- monoclinic Zn₂Sn₂SbP₃ (space group C2): r2SCAN+rVV10 and r2SCAN C11 120 GPa, C12 51.0 GPa, C13 35.1 GPa, C22 102 GPa, C23 50.9 GPa, C33 116 GPa